the gas-phase abstraction WCl5 + SiH3 → WCl4 + SiH3Cl | CCSD(T)//ωB97X-D3(BJ) (remark: the same calculation in ωB97M-V missed its lab check on transition metals' reaction enthalpies; strong spin-orbit coupling is left out) | reaction enthalpy at 298 K: -193.5 kJ/mol
gas-phase reaction TaF4(NMe2) → TaHF4 + MeN=CH2 | PBE0-D3(BJ) (remark: not checked against measurements) | reaction enthalpy at 298 K: 222.1 kJ/mol | reaction entropy at 298 K and 1 bar: 166 J/(mol K)
gas-phase reaction HfCpCl3 + SiF(OSiH3)3 → HfCl3F + Si(OSiH3)3(cyclo[CHCHCHCHCH]), second reactant: a molecular model of a fluoride; surface modeled: silica | r2SCAN-D4//ωB97X-D3(BJ) (remark: not checked against measurements) | reaction enthalpy at 298 K: 106.1 kJ/mol
gas-phase reaction SiH2(CH3)2 → C2H6 + SiH2 | PBE0-D3(BJ) (remark: not checked against measurements) | reaction enthalpy at 298 K: 284.1 kJ/mol | reaction entropy at 298 K and 1 bar: 138 J/(mol K)
gas-phase ligand exchange Ru(C2H5)Cp(CO)2 + AlCl3 → RuCpCl(CO)2 + Al(C2H5)Cl2 | r2SCAN-D4//ωB97X-D3(BJ) (remark: not checked against measurements) | reaction enthalpy at 298 K: 60.8 kJ/mol
the gas-phase addition WO2Cl2 + CH4 → W(CH3O)(OH)Cl2 | PBE0-D3(BJ)//ωB97X-D3(BJ) (remark: not checked against measurements; strong spin-orbit coupling is left out) | reaction enthalpy at 298 K: 190.9 kJ/mol
the gas-phase reaction Ti(OtBu)4 → Ti(OH)(OtBu)3 + Me2C=CH2 | r2SCAN-D4//PBE0-D3(BJ) (remark: not checked against measurements) | reaction enthalpy at 298 K: 78.9 kJ/mol
gas-phase reaction BCl2(NHEt) → BCl2(NH2) + C2H4 | ωB97M(2)//PBE0-D3(BJ) (remark: not checked against measurements) | reaction enthalpy at 298 K: 77.5 kJ/mol